Calculated properties

Calculations on the neutral point defect Al$_{\mathrm{Zn}}$ in Cu$_{3}$ZnAl$_{2}$ (Imma) (simulation box of 24 atoms) with r²SCAN yield a mean outward shift of the defect site's first shell of neighbours of -0.012 Å and a largest shift of a host atom of 0.019 Å.
Calculations on the point defect As$_{\mathrm{S}}$ (site 6 of 8) in TiSn$_{3}$S$_{8}$ (P3m1) (substituted fraction x = 1/24) with MS0 (remark: doubtful: the moment doesn't fit the electron count, so bands are partly filled on this k-mesh) yield a net spin moment of the cell of 0.751 μB and a largest spin moment on one atom of 0.170 μB.
With r²SCAN, we obtain for the Ca$_{3}$ZrPd$_{4}$(110) surface (P4/mmm) (12.0 Å thick) a surface energy of 0.91 J/m2.
Calculations on a neutral Mo vacancy (next to 6 Te) in TaMoSe2Te2 (P3m1) (36-atom cell, from the pure elements) with rVV10 yield a defect formation energy of 2.88 eV.